Calculations on ordered SnS1.25Se0.75 (Pm, monoclinic) with OFR2 yield a hole conductivity effective mass (directional harmonic mean) of 0.664 m0.